First-principles data

Crystal & Case & Functional & Remark & Binding energy to the surface (negative if bound) [eV] \\
\hline
SiH2Me2 adsorbed on hydroxylated α-Al2O3(0001), with 15.3 bridging OH per nm² & molecularly adsorbed at 0.73 per nm² & ωB97M-V//r2SCAN+rVV10 & not checked against measurements & -0.44 \\
XeF$_2$/Si(100)-(2×1)-H (one H bonded to each dimer atom) & molecularly adsorbed at 0.85 per nm² & ωB97M-V//r2SCAN+rVV10 & not checked against measurements; at best metastable, as a reacted form is lower in r2SCAN+rVV10 & -0.26 \\